Computed values

Crystal  Space group  System  Method  Remark  Result
beta-Ga2O3  C2/m  Li on Ga's site next to N on O's site, charge 0, spin 1/2, on the O site with 3 Ga at a mean 1.91 Å and the Ga site with 6 O at a mean 2.00 Å, about C1 symmetry  PBEsol on HSE06 geometries  -  total gallium spin population 0.01 electrons; total lithium spin population 0.01 electrons; total nitrogen spin population 0.66 electrons; total oxygen spin population 0.33 electrons
zinc-blende gallium phosphide  -  N_P-H_i pair, S = 1/2 center, net charge 0, symmetry ~C3v  DD-PBE0 on HSE06 geometries  -  total gallium spin population 0.46 electrons; total hydrogen spin population 0.20 electrons; total nitrogen spin population 0.08 electrons; total phosphorus spin population 0.26 electrons
InGaZnO4  P2/m  Li on Zn's site next to Mg on Zn's site, Ga and Zn ordered in rows, charge +1, spin 1, about Cs symmetry  r2SCAN on HSE06 geometries  -  total gallium spin population -0.03 electrons; total indium spin population -0.01 electrons; total lithium spin population -0.01 electrons; total magnesium spin population 0.00 electrons; total oxygen spin population 2.02 electrons; total zinc spin population 0.03 electrons
rutile germanium dioxide  P42/mnm, no. 136  Ga_Ge-v_O pair, q = 0, S = 1/2, approximate Cs symmetry  r2SCAN on HSE06 geometries  this charge is never the stable one  total gallium spin population 0.07 electrons; total germanium spin population 0.48 electrons; total oxygen spin population 0.44 electrons
bixbyite In2O3  Ia-3  Ga on In's site next to Zn on In's site, charge 0, spin 1/2, on the In site with 6 O at a mean 2.18 Å and the In site with 6 O at a mean 2.19 Å, about C1 symmetry  PBEsol on HSE06 geometries  a lower, rearranged state exists  total gallium spin population -0.01 electrons; total indium spin population -0.01 electrons; total oxygen spin population 1.00 electrons; total zinc spin population 0.02 electrons
rutile tin dioxide  P42/mnm, no. 136  Ga_Sn-Sb_Sn pair, q = +1, S = 1/2, approximate Cs symmetry  HSE06  -  total gallium spin population -0.01 electrons; total oxygen spin population 1.02 electrons; total antimony spin population 0.00 electrons; total tin spin population -0.01 electrons
wurtzite GaN  P63mc  In on Ga's site next to Mn on Ga's site, charge 0, spin 2, about Cs symmetry  PBEsol on HSE06 geometries  -  total gallium spin population 0.15 electrons; total indium spin population 0.01 electrons; total manganese spin population 3.53 electrons; total nitrogen spin population 0.31 electrons
HZO (HfZrO4)  Pc, no. 7  Ga_Hf-H_i pair, polar orthorhombic phase, alternating Hf/Zr (001) layers, charge state +1, S = 1/2, approximately C1 symmetry  HSE06  a lower, rearranged state exists  total gallium spin population 0.00 electrons; total hydrogen spin population 0.00 electrons; total hafnium spin population -0.02 electrons; total oxygen spin population 1.03 electrons; total zirconium spin population -0.01 electrons